DFT results

formula	space group	case	method	remark	energy per atom referenced to the Cm-ordered phase with 58% unlike pairs [meV/atom]
ordered In$_{0.5}$Ga$_{0.5}$Sb	Cm, #8	Cm atomic arrangement with 54% mixed pairs	HSEsol	doubtful: it includes the strain energy of another functional's geometry	6.178